Calculated properties

| formula | space group | method | E_f [eV/atom] | measured |
|---|---|---|---|---|
| lithium nitrate | R-3c | r²SCAN+rVV10 | -1.09 | formation enthalpy = -483.1 kJ/mol (298 K) |
| RhSbTe | P213 | r²SCAN+D4 | -0.57 | - |
| PtAc6Te5 | C2/m | vdW-DF-cx | -1.46 | - |
| PtCa2Si2 | C2/m | DFT-r2SCAN | -0.85 | - |
| cubic calcium hexafluorozirconate | Fm-3m | DFT-r2SCAN | -4.11 | - |
| chromium tantalate | I41md | r²SCAN+U | -2.88 | - |
| Zr3Ge2 | P4/mbm | DFT-r2SCAN | -0.89 | - |
| CoSrF5 | P21/c | r²SCAN+U | -3.07 | - |
| Zn2Zr4O | Pbam | DFT-r2SCAN | -0.81 | - |
| titanium orthosilicate | F-43m | DFT-r2SCAN | -3.11 | - |
| Ni4Pt5 | C2/m | DFT-r2SCAN | -0.09 | - |
| RhNi3 | P63/mmc | DFT-r2SCAN | 0.02 | - |
| sodium lanthanum oxide | R-3m | DFT-HSE06 | -2.68 | - |
| Cu6Sr2P5 | I4/mmm | DFT-r2SCAN | -0.53 | - |
| In2GeTe | I-42d | DFT-HSE06 | -0.22 | - |
| CuAlGeTe4 | I-4 | DFT-r2SCAN | -0.27 | - |